Simulation summary

PBEsol run on Sn diffusion along the coincidence interface of Cu(111) with Ru(0001), matched at 13:12 surface cells, rotated by 16.1°, Ru strained by -2.7% and -2.7% (remark: the same calculation in r2SCAN missed its lab check; an idealized interface) finished: migration barrier of the Sn_Cu–V_Cu complex in the [-101] direction = 0.98 eV, migration barrier of the Sn_Cu–V_Cu complex in the [1-21] direction = 0.98 eV